Simulation summary

- Sr2TiLaO6 (Fm-3m): revPBE (remark: doubtful: it includes the strain energy of another functional's geometry) energy of formation -2.71 eV/atom